| Compound | Symmetry | Theory | Theoretical smallest direct gap [eV] |
|---|---|---|---|
| Mg2Pb2S3Se | R3m, No. 160 | TPSSh | 1.942 |